Relaxed structures from a DFT study of interstitial Zn near the interface of amorphous Al2O3 on amorphous InGa3Zn2O8

They can include metastable forms and reference structures, such as a clean host or a free molecule. Learned potentials proposed many of the starting structures, and made any amorphous part.

A periodic cell (Al52Ga30In10O158Zn21, charge +2), relaxed in r2SCAN:
271
Lattice="11 0 0 0 11 0 0 0 25.3497" pbc="T T T"
Ga 8.363 3.849 0.194
O 7.87 9.258 0.309
O 0.267 9.911 0.277
In 2.498 3.997 0.4
Zn 3.432 1.039 0.554
Zn 5.289 10.267 0.752
O 6.006 7.002 0.935
Ga 9.575 9.063 0.935
Ga 5.573 5.17 1.026
Zn 8.078 0.884 1.069
O 5.711 3.063 1.193
O 8.924 5.322 1.239
O 3.701 5.506 1.151
In 10.898 6.165 1.238
Ga 3.192 7.287 1.154
O 1.399 7.777 1.293
O 9 2.67 1.559
O 3.471 10.316 1.621
O 2.902 2.439 1.729
Zn 0.002 2.85 1.726
O 0.39 0.946 1.77
Zn 1.505 9.959 1.86
O 6.358 0.297 2.051
O 9.03 10.568 2.177
O 9.82 7.754 2.333
O 0.739 4.501 2.353
O 4.053 8 2.625
Ga 5.934 2.027 2.653
Zn 8.276 6.354 2.819
O 5.897 5.365 2.903
Ga 10.336 0.353 3.251
Zn 8.707 3.561 3.266
Ga 5.59 7.194 3.277
O 7.262 7.907 3.316
Ga 3.824 9.764 3.435
Ga 2.775 1.994 3.492
In 7.329 9.929 3.48
O 0.415 9.811 3.579
O 7.297 2.291 3.845
O 4.606 2.441 3.928
Ga 10.743 8.06 3.914
O 2.731 0.256 3.953
O 1.008 6.741 3.984
Zn 4.683 4.532 4.063
Ga 1.261 4.834 4.104
O 9.998 1.877 4.275
O 8.699 5.124 4.299
O 5.423 9.888 4.349
O 1.727 2.951 4.589
O 3.057 5.213 4.863
O 8.703 10.662 4.918
O 5.144 7.228 5.136
O 3.01 8.926 5.064
Ga 8.28 1.479 5.23
Zn 1.62 10.315 5.156
Zn 2.449 7.105 5.281
O 10.006 7.995 5.572
Ga 5.424 2.353 5.656
O 5.885 4.153 5.685
O 0.488 4.698 5.844
Zn 10.675 2.919 5.883
Ga 4.763 8.899 5.934
O 6.654 1.101 6.165
In 7.795 4.932 6.215
Zn 4.826 5.887 6.424
O 8.741 2.814 6.511
Zn 10.677 6.348 6.53
In 2.405 3.868 6.598
In 9.084 9.508 6.691
O 0.552 10.309 6.69
O 3.959 2.387 6.775
O 4.556 10.46 6.983
O 1.491 7.118 7.116
O 7.023 9.113 7.109
O 0.925 2.464 7.459
O 9.191 5.69 7.477
Ga 6.327 10.778 7.52
O 6.33 5.983 7.645
Ga 0.888 8.731 7.711
Zn 1.474 0.602 7.773
O 3.65 5.111 7.768
O 4.244 8.039 7.779
O 8.752 0.146 8.138
O 10.153 8.656 8.36
Ga 4.397 1.906 8.493
In 8.014 2.213 8.494
Ga 3.851 9.777 8.634
O 6.101 1.216 8.734
Zn 2.961 6.732 8.738
In 6.198 7.804 8.761
O 3.115 0.693 8.9
O 2.031 9.453 8.9
Ga 5.444 4.82 8.952
O 7.12 3.998 9.119
Ga 0.356 2.744 9.239
Zn 8.764 5.129 9.26
O 9.629 3.205 9.532
O 5.553 9.762 9.517
O 0.234 0.863 9.692
O 4.476 3.301 9.672
O 1.611 3.974 9.8
Ga 9.554 10.972 9.841
Ga 9.533 7.901 9.903
O 4.868 6.308 9.966
O 7.798 7.344 9.967
Zn 1.884 0.026 10.373
O 10.059 6.216 10.368
O 2.061 6.967 10.541
Zn 6.272 0.265 10.596
O 8.179 1.028 10.59
Ga 3.066 3.369 10.836
O 9.841 9.477 10.946
In 0.76 5.421 11.168
O 3.021 9.819 11.3
O 2.419 1.775 11.506
In 9.114 2.62 11.676
Zn 7.888 6.343 11.736
Ga 4.493 6.364 11.78
Ga 2.211 8.301 11.853
O 10.991 3.536 11.992
O 3.518 4.705 12.039
O 5.291 1.062 12.057
O 8.234 4.498 12.161
O 6.12 6.927 12.407
Zn 3.653 0.197 12.522
O 10.274 1.094 12.811
Ga 1.052 1.596 12.796
Ga 9.884 9.136 12.832
O 3.502 7.476 12.934
O 8.532 7.875 12.943
O 0.654 8.347 12.969
O 0.631 5.665 13.278
Ga 6.172 1.912 13.394
O 1.942 0.093 13.476
Ga 6.775 8.275 13.535
O 8.02 2.157 13.624
O 5.98 3.725 13.645
Al 0.065 4.08 13.715
O 6.597 10.074 13.747
Al 7.819 4.127 13.841
Zn 4.095 4.161 13.771
O 1.29 2.867 14.076
Al 0.719 7.085 14.265
O 9.738 10.045 14.429
Ga 9.452 0.962 14.583
O 9.55 4.065 14.617
O 7.511 5.64 14.805
Al 3.758 7.529 14.774
O 4.222 5.741 15.003
O 3.383 9.331 15.05
O 5.525 1.399 15.101
O 5.781 7.653 15.069
Al 2.014 10.503 15.111
O 2.115 6.832 15.252
O 10.357 7.303 15.329
Al 6.499 10.885 15.284
O 3.312 3.462 15.501
Al 5.888 5.832 15.624
Al 8.798 6.519 15.737
Al 1.488 2.541 15.845
O 8.087 0.409 15.9
O 10.552 1.927 15.902
Al 2.582 5.174 15.886
Al 9.982 9.017 15.943
O 2.327 0.976 16.025
O 0.719 9.671 16.031
O 0.894 4.316 16.118
O 8.291 8.242 16.079
Al 4.823 2.734 16.157
Al 9.857 3.594 16.407
O 5.85 4.165 16.469
O 5.772 9.855 16.486
Al 6.608 8.254 16.718
Al 4.106 9.406 16.679
O 8.141 2.916 16.987
O 9.03 5.218 16.962
O 4.137 7.706 17.018
O 6.709 6.422 17.192
Al 7.348 4.469 17.382
Al 8.056 1.243 17.468
O 2.729 5.359 17.631
O 4.397 1.989 17.657
O 2.988 10.227 17.654
O 1.632 2.549 17.797
Al 1.227 9.641 17.757
Al 2.779 1.055 17.899
O 10.279 9.127 18.091
O 10.389 3.485 18.216
Al 1.267 4.375 18.213
Al 2.995 7.029 18.169
O 6.621 0.661 18.321
O 1.517 7.988 18.253
O 6.917 8.605 18.437
O 9.432 0.814 18.502
Al 0.008 1.818 18.543
O 0.981 0.209 18.589
O 0.215 5.769 18.574
Al 9.562 5.109 18.933
Al 7.336 6.915 18.946
Al 10.857 7.469 18.947
O 7.52 4.893 19.106
O 9.087 6.915 19.089
Al 5.233 1.628 19.21
Al 6.471 10.137 19.349
Al 9.525 10.228 19.336
O 3.506 0.967 19.655
O 3.611 6.846 19.812
O 4.875 9.377 19.771
O 1.97 4.269 20.024
O 6.031 3.006 20.129
O 8.024 9.975 20.239
O 0.549 1.888 20.258
O 6.169 6.647 20.305
Al 1.05 0.138 20.462
O 5.863 0.552 20.625
Al 6.247 4.8 20.551
O 2.196 9.725 20.595
Al 3.833 10.514 20.64
O 9.866 4.723 20.653
O 0.277 7.514 20.68
Al 3.023 5.504 20.787
Al 4.946 7.895 20.77
O 10.5 10.32 20.777
Al 1.407 3.046 21.194
O 4.468 4.679 21.432
Al 6.668 1.924 21.462
Al 0.146 5.822 21.489
Al 1.806 8.139 21.562
O 1.887 6.237 21.913
Al 7.747 9.64 21.94
O 8.358 2.38 21.959
O 3.652 8.144 22.025
Al 8.981 4.218 22.127
O 7.284 4.871 22.054
O 6.124 8.999 22.064
O 2.791 2.438 22.2
O 1.099 0.378 22.261
O 0.511 3.956 22.379
O 3.991 10.886 22.436
Al 10.729 10.171 22.589
Al 4.204 3.405 22.652
O 9.209 9.045 22.734
O 5.721 2.519 22.845
O 9.928 6.004 22.769
O 7.281 0.142 22.876
Al 2.585 0.816 22.994
O 0.901 8.818 23.067
Al 5.552 10.516 23.252
Al 8.529 1.379 23.445
Al 6.666 5.689 23.493
Al 9.375 7.447 23.52
O 5.128 6.399 23.622
Al 4.238 7.849 23.637
O 10.033 0.506 23.884
O 9.331 3.775 23.935
Al 0.091 3.994 24.049
O 7.713 7.036 23.973
O 4.048 3.408 24.431
O 5.404 9.092 24.493
O 2.102 0.574 24.646
Al 5.759 2.525 24.728
O 5.128 0.749 24.759
O 2.9 7.98 24.758
Al 1.082 8.397 24.821
O 7.59 1.96 24.855
O 6.674 4.498 24.86
O 0.951 5.212 24.992
O 10.339 7.673 25.001
O 0.541 2.631 25.11
Al 6.785 8.015 25.123
Al 0.399 0.778 25.183

A periodic cell (Al52Ga30In10O158Zn21), relaxed in r2SCAN:
271
Lattice="11 0 0 0 11 0 0 0 25.3497" pbc="T T T"
Ga 8.412 3.951 0.209
O 7.884 9.283 0.198
O 0.285 9.922 0.249
In 2.472 4.044 0.447
Zn 3.358 0.942 0.69
Ga 9.562 9.069 0.887
Zn 5.32 10.059 0.857
Zn 8.085 0.89 1.043
Ga 5.465 4.916 1.011
O 3.769 5.615 0.965
Ga 3.489 7.491 0.996
O 5.502 8.008 1.016
O 5.742 3.044 1.233
O 9.015 5.393 1.212
O 1.561 7.781 1.157
In 0.022 6.232 1.269
O 8.977 2.705 1.504
O 2.955 2.473 1.736
Zn 10.981 2.861 1.717
O 3.453 10.219 1.669
O 0.393 0.974 1.751
Zn 1.488 9.741 1.861
O 6.381 0.28 2.033
O 9.065 10.578 2.127
O 0.855 4.477 2.27
O 9.882 7.802 2.308
Ga 5.947 1.959 2.691
O 5.95 5.563 2.68
Zn 8.332 6.357 2.815
O 3.791 7.871 2.847
Ga 10.371 0.352 3.233
Ga 5.589 7.392 3.187
O 7.321 7.929 3.237
Zn 8.776 3.525 3.289
Ga 2.8 2.051 3.518
Ga 3.79 9.827 3.513
In 7.388 9.954 3.474
O 0.454 9.802 3.584
O 7.334 2.292 3.822
O 0.997 6.725 3.809
O 4.637 2.494 3.913
Ga 10.742 8.057 3.95
O 2.761 0.322 4.025
Zn 4.855 4.628 3.986
Ga 1.285 4.831 4.069
O 10.012 1.92 4.218
O 8.727 5.129 4.266
O 5.452 9.793 4.296
Zn 2.814 7.146 4.467
O 1.704 2.962 4.601
O 3.121 5.197 4.673
O 8.775 10.681 4.892
O 5.15 7.218 5.071
O 3.011 8.954 5.129
Ga 8.314 1.496 5.231
Zn 1.612 10.329 5.189
O 5.939 4.205 5.601
O 10.068 7.976 5.625
Ga 5.45 2.408 5.651
O 0.522 4.747 5.805
Zn 10.711 2.944 5.857
Ga 4.786 8.875 5.973
O 6.666 1.115 6.114
In 7.851 4.98 6.204
Zn 4.845 5.915 6.408
O 8.766 2.851 6.492
In 2.425 3.923 6.574
Zn 10.77 6.34 6.637
In 9.1 9.509 6.68
O 0.56 10.305 6.74
O 3.981 2.426 6.755
O 4.618 10.477 6.979
O 7.027 9.091 7.076
O 0.934 2.509 7.443
O 9.211 5.735 7.506
O 1.365 7.064 7.495
Ga 6.409 10.801 7.495
O 6.359 5.983 7.62
Zn 1.501 0.658 7.726
O 3.693 5.121 7.742
O 4.286 8.042 7.745
Ga 0.873 8.759 7.815
O 8.651 0.172 8.076
Ga 4.409 1.909 8.467
In 8.018 2.253 8.488
O 10.116 8.895 8.513
Ga 3.894 9.785 8.614
O 6.107 1.222 8.723
Zn 2.943 6.752 8.697
In 6.224 7.796 8.762
O 3.12 0.7 8.877
Ga 5.452 4.823 8.936
O 2.098 9.421 8.967
Ga 0.354 2.744 9.224
O 7.129 4.021 9.169
Zn 8.781 5.159 9.279
O 9.635 3.227 9.537
O 5.566 9.736 9.547
O 0.22 0.845 9.66
O 4.485 3.295 9.666
Ga 9.554 10.891 9.75
O 1.627 3.96 9.802
O 4.89 6.315 9.935
O 7.822 7.265 9.979
Ga 9.538 7.9 9.957
Zn 1.88 10.994 10.331
O 10.158 6.24 10.351
Zn 6.301 0.265 10.574
O 8.209 0.994 10.565
O 2.277 6.922 10.698
Ga 3.076 3.34 10.823
O 9.787 9.469 11.022
In 0.832 5.423 11.164
O 3.009 9.841 11.357
O 2.427 1.753 11.517
In 9.12 2.589 11.644
Zn 7.776 6.292 11.741
Ga 4.34 6.411 11.708
Ga 2.211 8.342 11.941
O 10.998 3.516 11.971
O 3.496 4.684 12.04
O 5.311 1.061 12.055
O 8.235 4.472 12.176
O 6.019 6.916 12.389
Zn 3.652 0.235 12.515
O 10.273 1.098 12.846
Ga 1.052 1.579 12.793
Ga 9.831 9.089 12.862
O 3.484 7.494 13.024
O 8.48 7.815 12.989
O 0.632 8.334 13.015
O 0.65 5.639 13.292
Ga 6.179 1.885 13.404
O 1.946 0.095 13.509
Ga 6.709 8.239 13.511
O 8.022 2.131 13.647
O 5.984 3.694 13.692
Al 0.056 4.054 13.673
Al 7.831 4.083 13.849
Zn 4.111 4.168 13.751
O 6.564 10.034 13.769
O 1.276 2.854 14.084
Al 0.726 7.055 14.28
O 9.717 10.018 14.45
Ga 9.451 0.942 14.588
O 9.566 4.044 14.615
O 7.51 5.593 14.816
Al 3.751 7.505 14.832
O 4.214 5.709 15.035
O 5.519 1.364 15.116
O 5.783 7.614 15.096
O 3.379 9.313 15.102
Al 2.015 10.484 15.126
O 2.103 6.798 15.299
O 10.361 7.278 15.339
Al 6.487 10.849 15.297
O 3.305 3.43 15.498
Al 5.888 5.786 15.627
Al 8.801 6.491 15.721
Al 1.481 2.512 15.842
O 8.077 0.372 15.908
O 10.562 1.897 15.923
Al 2.577 5.13 15.887
Al 9.978 8.991 15.948
O 2.323 0.953 16.048
O 0.711 9.657 16.043
O 8.297 8.206 16.101
Al 4.815 2.705 16.151
O 0.885 4.28 16.155
Al 9.889 3.58 16.397
O 5.848 4.126 16.492
O 5.774 9.822 16.519
Al 6.615 8.216 16.718
Al 4.104 9.382 16.724
O 8.161 2.885 16.945
O 9.05 5.194 16.95
O 4.124 7.673 17.029
O 6.727 6.371 17.19
Al 7.374 4.427 17.36
Al 8.055 1.225 17.459
O 2.73 5.312 17.632
O 4.385 1.961 17.657
O 2.973 10.206 17.68
O 1.63 2.524 17.814
Al 1.216 9.619 17.765
Al 2.763 1.033 17.908
O 10.267 9.103 18.098
O 10.384 3.459 18.226
Al 1.271 4.343 18.22
Al 2.969 6.982 18.159
O 1.5 7.958 18.241
O 6.621 0.655 18.328
O 6.922 8.552 18.448
O 9.431 0.804 18.493
Al 0.004 1.798 18.539
O 0.966 0.188 18.594
O 0.22 5.733 18.598
Al 9.559 5.056 18.939
Al 7.34 6.851 18.912
Al 10.843 7.437 18.941
O 7.585 4.771 19.096
O 9.081 6.868 19.086
Al 5.207 1.589 19.203
Al 6.466 10.093 19.33
Al 9.525 10.225 19.332
O 3.48 0.957 19.667
O 4.845 9.355 19.696
O 3.574 6.798 19.792
O 2 4.24 20.041
O 6.075 6.462 20.11
O 5.996 2.947 20.173
O 8.021 10.033 20.222
O 0.545 1.88 20.259
Al 1.051 0.129 20.465
Al 6.263 4.728 20.531
O 5.8 0.481 20.605
O 2.203 9.731 20.602
Al 3.858 10.493 20.644
O 9.854 4.708 20.667
O 0.274 7.504 20.665
Al 5.004 7.829 20.653
Al 3.028 5.487 20.82
O 10.504 10.304 20.765
Al 1.39 3.042 21.206
Al 6.673 1.815 21.452
O 4.475 4.684 21.538
Al 0.132 5.825 21.495
Al 1.815 8.131 21.53
O 6.315 8.525 21.748
O 1.877 6.24 21.916
O 3.694 8.123 21.912
Al 7.684 9.543 21.894
O 8.314 2.398 21.963
Al 8.957 4.259 22.147
O 7.233 4.898 22.09
O 2.758 2.445 22.248
O 1.065 0.38 22.262
O 0.498 3.973 22.375
O 3.97 10.926 22.453
Al 10.695 10.16 22.578
Al 4.202 3.354 22.683
O 9.881 6.027 22.741
O 9.178 9.042 22.722
O 7.222 0.141 22.768
O 5.631 2.276 22.859
Al 2.532 0.814 23.009
O 0.894 8.82 23.014
Al 5.481 0.015 23.414
Al 8.514 1.365 23.426
Al 6.684 5.784 23.529
Al 4.339 8.132 23.506
Al 9.393 7.466 23.556
O 10.007 0.498 23.866
O 9.319 3.799 23.928
O 5.324 6.761 23.934
Al 0.092 3.992 24.051
O 7.786 7.019 24.128
O 5.515 9.377 24.157
O 4.138 3.504 24.451
O 2.998 8.224 24.634
O 2.103 0.588 24.663
O 7.542 1.934 24.806
Al 5.753 2.528 24.795
Al 1.148 8.438 24.767
O 6.672 4.558 24.886
O 5.059 0.839 24.95
O 0.959 5.225 24.952
O 10.411 7.692 24.981
Al 6.658 8.148 24.964
O 0.525 2.624 25.085
Al 0.396 0.771 25.209

A periodic cell (Al52Ga30In10O158Zn21, charge +1, net moment 1 μB), relaxed in r2SCAN:
271
Lattice="11 0 0 0 11 0 0 0 25.3497" pbc="T T T"
Ga 8.359 3.863 0.186
O 7.875 9.248 0.293
O 0.275 9.909 0.27
In 2.489 3.986 0.403
Zn 3.434 1.016 0.565
Zn 5.307 10.264 0.749
O 5.946 6.994 0.869
Ga 9.577 9.067 0.935
Ga 5.561 5.16 1.025
Zn 8.086 0.91 1.081
Ga 3.21 7.282 1.15
O 5.711 3.069 1.188
O 8.919 5.346 1.206
O 3.69 5.493 1.151
In 10.905 6.167 1.236
O 1.41 7.776 1.282
O 9 2.69 1.547
O 3.482 10.29 1.608
O 2.908 2.428 1.724
Zn 0.001 2.845 1.738
O 0.386 0.943 1.767
Zn 1.509 9.936 1.867
O 6.366 0.306 2.039
O 9.038 10.57 2.16
O 0.748 4.501 2.34
O 9.827 7.755 2.326
O 4.046 7.982 2.64
Ga 5.929 2.031 2.653
Zn 8.278 6.352 2.808
O 5.899 5.375 2.894
O 7.252 7.915 3.245
Ga 10.335 0.346 3.261
Zn 8.724 3.552 3.279
Ga 5.587 7.194 3.303
Ga 3.831 9.756 3.434
Ga 2.776 1.993 3.492
In 7.334 9.934 3.474
O 0.419 9.805 3.58
O 7.299 2.295 3.837
O 2.733 0.249 3.936
O 4.604 2.444 3.928
Ga 10.74 8.056 3.915
O 1.017 6.747 3.971
Zn 4.687 4.534 4.063
Ga 1.268 4.841 4.096
O 9.993 1.897 4.256
O 8.703 5.135 4.286
O 5.431 9.886 4.344
O 1.728 2.96 4.582
O 3.063 5.226 4.865
O 8.723 10.67 4.901
O 3.03 8.924 5.071
Ga 8.276 1.484 5.229
O 5.187 7.23 5.153
Zn 1.633 10.309 5.156
Zn 2.442 7.112 5.29
O 9.994 7.986 5.569
Ga 5.416 2.353 5.663
O 5.881 4.154 5.683
O 0.484 4.708 5.831
Zn 10.672 2.927 5.875
Ga 4.792 8.905 5.943
O 6.653 1.101 6.16
In 7.797 4.945 6.204
Zn 4.827 5.885 6.431
O 8.735 2.826 6.507
Zn 10.676 6.349 6.535
In 2.401 3.883 6.601
In 9.074 9.505 6.685
O 0.564 10.309 6.694
O 3.945 2.386 6.775
O 4.565 10.47 6.988
O 1.487 7.12 7.123
O 7.003 9.105 7.087
O 0.914 2.479 7.454
O 9.188 5.696 7.485
Ga 6.343 10.784 7.531
Zn 1.486 0.628 7.739
O 6.335 5.974 7.655
Ga 0.888 8.738 7.721
O 3.652 5.117 7.779
O 4.25 8.039 7.773
O 8.705 0.137 8.139
O 10.149 8.669 8.367
Ga 4.384 1.903 8.493
In 8 2.23 8.491
Ga 3.853 9.776 8.627
O 6.091 1.225 8.739
Zn 2.956 6.744 8.738
In 6.198 7.803 8.758
O 3.1 0.686 8.897
O 2.044 9.416 8.925
Ga 5.437 4.819 8.961
Ga 0.345 2.74 9.235
O 7.111 4.003 9.173
Zn 8.754 5.131 9.261
O 9.62 3.209 9.538
O 5.551 9.762 9.521
O 0.216 0.859 9.691
O 4.465 3.296 9.678
O 1.601 3.972 9.806
Ga 9.534 10.967 9.836
Ga 9.529 7.904 9.905
O 4.864 6.315 9.971
O 7.791 7.36 9.982
Zn 1.858 -0.001 10.352
O 10.041 6.219 10.39
Zn 6.266 0.269 10.596
O 8.168 1.025 10.602
O 2.063 6.961 10.558
Ga 3.056 3.369 10.837
O 9.838 9.477 10.958
In 0.752 5.42 11.164
O 3.004 9.828 11.319
O 2.413 1.774 11.514
In 9.1 2.621 11.669
Zn 7.888 6.34 11.734
Ga 4.486 6.367 11.779
Ga 2.204 8.302 11.858
O 10.984 3.528 11.995
O 3.515 4.706 12.045
O 5.286 1.067 12.066
O 8.235 4.499 12.182
O 6.116 6.916 12.42
Zn 3.632 0.223 12.51
O 10.262 1.101 12.827
Ga 1.04 1.603 12.794
Ga 9.879 9.133 12.835
O 3.5 7.479 12.942
O 8.531 7.865 12.965
O 0.652 8.348 12.985
O 0.622 5.662 13.284
Ga 6.169 1.912 13.399
O 1.929 0.105 13.489
Ga 6.771 8.271 13.535
O 8.014 2.159 13.643
O 5.976 3.724 13.668
Al 0.052 4.077 13.707
Zn 4.09 4.162 13.771
O 6.599 10.068 13.757
Al 7.816 4.122 13.854
O 1.277 2.871 14.087
Al 0.716 7.081 14.269
O 9.734 10.042 14.436
Ga 9.449 0.962 14.588
O 9.55 4.067 14.632
O 7.508 5.633 14.821
Al 3.753 7.529 14.774
O 4.218 5.741 15.012
O 5.524 1.397 15.111
O 5.779 7.651 15.076
O 3.376 9.329 15.06
Al 2.008 10.504 15.114
O 2.112 6.829 15.258
O 10.359 7.299 15.341
Al 6.497 10.884 15.288
O 3.309 3.461 15.506
Al 5.884 5.831 15.63
Al 8.799 6.518 15.74
O 8.086 0.406 15.907
O 10.55 1.925 15.92
Al 1.484 2.54 15.85
Al 2.583 5.173 15.892
Al 9.98 9.015 15.942
O 2.324 0.975 16.034
O 0.715 9.672 16.039
O 0.898 4.316 16.143
O 8.29 8.238 16.089
Al 4.821 2.734 16.159
Al 9.855 3.593 16.415
O 5.844 4.166 16.482
O 5.768 9.854 16.49
Al 6.604 8.252 16.722
Al 4.103 9.406 16.685
O 8.137 2.916 16.992
O 9.028 5.219 16.97
O 4.14 7.708 17.029
O 6.705 6.421 17.2
Al 7.345 4.47 17.386
Al 8.054 1.242 17.471
O 2.733 5.361 17.638
O 4.395 1.989 17.66
O 2.986 10.227 17.662
O 1.631 2.548 17.806
Al 1.225 9.64 17.764
Al 2.777 1.056 17.903
O 10.28 9.126 18.102
O 10.384 3.485 18.222
Al 1.263 4.377 18.208
Al 2.998 7.03 18.176
O 6.618 0.658 18.319
O 1.517 7.986 18.255
O 6.916 8.606 18.441
O 9.429 0.815 18.507
Al 0.006 1.819 18.543
O 0.977 0.21 18.592
O 0.211 5.771 18.571
Al 9.559 5.109 18.936
Al 7.335 6.916 18.948
Al 10.856 7.469 18.951
O 7.522 4.892 19.108
O 9.085 6.916 19.095
Al 5.233 1.625 19.211
Al 9.526 10.229 19.341
Al 6.469 10.137 19.354
O 3.507 0.965 19.658
O 3.612 6.848 19.818
O 4.871 9.376 19.768
O 1.963 4.274 20.024
O 6.037 3.002 20.12
O 8.025 9.975 20.239
O 0.545 1.89 20.259
O 6.166 6.644 20.302
Al 1.045 0.141 20.465
Al 6.244 4.797 20.547
O 5.87 0.551 20.623
O 2.186 9.724 20.586
Al 3.822 10.505 20.639
O 9.869 4.72 20.652
O 0.279 7.511 20.682
Al 3.023 5.504 20.786
Al 4.955 7.9 20.781
O 10.496 10.323 20.783
Al 1.405 3.049 21.193
O 4.465 4.665 21.411
Al 6.672 1.924 21.458
Al 0.149 5.818 21.495
Al 1.806 8.14 21.563
O 1.891 6.239 21.915
Al 7.748 9.637 21.94
O 8.361 2.375 21.955
O 7.284 4.865 22.045
O 3.647 8.165 22.021
O 6.125 8.995 22.045
Al 8.981 4.218 22.126
O 2.789 2.441 22.194
O 1.103 0.379 22.259
O 0.512 3.96 22.378
O 3.99 10.892 22.428
Al 4.204 3.406 22.648
Al 10.73 10.173 22.596
O 9.21 9.042 22.732
O 5.719 2.517 22.836
O 9.921 6.007 22.762
O 7.282 0.138 22.874
Al 2.587 0.821 22.994
O 0.905 8.82 23.064
Al 5.549 10.527 23.253
Al 8.529 1.377 23.445
Al 6.661 5.688 23.482
O 5.119 6.392 23.541
Al 9.373 7.446 23.523
Al 4.241 7.847 23.628
O 10.035 0.503 23.878
O 9.332 3.773 23.926
O 7.707 7.035 23.959
Al 0.09 3.988 24.051
O 4.047 3.41 24.423
O 5.407 9.094 24.472
O 2.105 0.579 24.643
O 5.129 0.748 24.748
Al 5.758 2.529 24.724
O 2.906 7.968 24.749
O 7.588 1.962 24.848
O 6.667 4.495 24.842
Al 1.089 8.393 24.82
O 0.95 5.211 24.982
O 10.345 7.674 24.993
O 0.538 2.626 25.107
Al 6.784 8.014 25.114
Al 0.403 0.774 25.193
